Crystal, Method, Result
H3C-SiF3 bond activation by insertion of GeH(NH2), "OrbMol (a learned potential, on PBE0 structures)", insertion TS energy relative to isolated reactants 124.44 kJ mol⁻¹; ΔE of reaction -45.93 kJ mol⁻¹
Σ11(113) Ir GB co-doped with H (interstitial positions 1 and 2) and Si (small-volume substitutional site), r2SCAN, segregation energy normalized by the number of defects -0.433 eV; grain boundary energy per unit area -1.10 J/m²; excess volume 1.81 Å
"Al migration along O-Si⁴⁺-O in a-SiO2 under -4.0% strain (model A, around site 79, Si-O-Si angles 137° and 138°)", HSE06, total-energy change for the migration step 0.115 eV; hopping barrier 1.61 eV
"a Σ5(210) grain boundary in Cu with O in hole 1, in a 2-fold cell", PET-MAD (a learned potential), segregation energy normalized by the number of defects -1.09 eV; excess volume 0.512 Å
a (10-15) grain boundary in Ru with C in hole 1 and C in hole 2 and C for its roomy atom, PET-MAD (a learned potential), segregation energy normalized by the number of defects -0.438 eV; grain boundary energy per unit area 1.03 J/m²; excess volume 0.738 Å
oxygen on Ac(111) at -3% strain, PET-MAD (a learned potential), adsorption energy of atomic oxygen at 1/4 monolayer coverage -6.37 eV; E_ads(O) from 1/4 to 1/2 ML -6.24 eV; O adsorption energy (θ = 1/2 → 1 ML) -6.16 eV; O–surface stretching frequency at 1/4 ML 308 1/cm
"a-Ti0.33Si0.67/Si interface model 1 with In_Si in plane 2 (site 1, 4 Si in the first shell)", "r2SCAN (VASP, relaxed)", ΔE_seg (bulk reference) -0.782 eV; electron Schottky barrier shift Δφ_Bn 0.0717 eV; dopant-induced volume change 2.89 Å³
O/Ir(111) adsorption system, r2SCAN (our DFT code), adsorption energy of atomic oxygen at 1/4 monolayer coverage -1.65 eV; E_ads(O) from 1/4 to 1/2 ML -1.45 eV; O adsorption energy (θ = 1/2 → 1 ML) -0.532 eV; adsorbate-induced work function change at 1/4 ML 0.50 eV; O–surface stretching frequency at 1/4 ML 473 1/cm
the insertion of Ga(OH) into H3Si-SnH3, MP2 (PySCF), insertion TS energy relative to isolated reactants 127.54 kJ mol⁻¹; ΔE of reaction -36.42 kJ mol⁻¹
Ru (21-30) GB with V_Ru (loose site), PET-MAD (a learned potential), segregation energy normalized by the number of defects -0.114 eV; grain boundary energy per unit area 2.63 J/m²; excess volume 0.692 Å
"a-Ti0.33Si0.67/Si interface model 3 with P_Si in plane 4 (site 1, 4 Si in the first shell)", "a tunnelling model on r2SCAN (VASP, relaxed)", log₁₀[ρ_c/(Ω cm²)] -9.54
"Si⁰ → Si²⁺ → O hop of Ne in Si(110)/SiO2 interface model C (entry 10, d_Si-Si = 2.40 Å, θ_Si-O-Si = 135°)", PET-MAD (a learned potential), formation energy with respect to the atom in crystalline silicon -2.66 eV; hopping barrier 0.0128 eV
"substitutional phosphorus impurity at the a-Ti0.50(Si,Ge)0.50-on-Si0.5Ge0.5 contact (sample 11, atomic plane 1, Si site 1, first shell of 2 Ge and 2 Si)", "r2SCAN (VASP, relaxed)", ΔE_seg (bulk reference) -0.534 eV; electron Schottky barrier shift Δφ_Bn -0.305 eV; dopant-induced volume change -0.603 Å³
substitutional B on Si site 4 (1 Ti and 4 Si neighbors) in layer 2 of the a-Ti0.50Si0.50/Si interface (sample 15), HSE06 + spin-orbit coupling, ΔE_seg (bulk reference) -0.534 eV; electron Schottky barrier shift Δφ_Bn 0.249 eV
Σ = 3 (111) boundary in tungsten with H_W at the site of small free volume, PET-MAD (a learned potential), segregation energy normalized by the number of defects -0.951 eV; excess volume 0.391 Å
a Σ9(221) grain boundary in Co with S in hole 1, r2SCAN (our DFT code), segregation energy normalized by the number of defects -0.671 eV; grain boundary energy per unit area 0.707 J/m²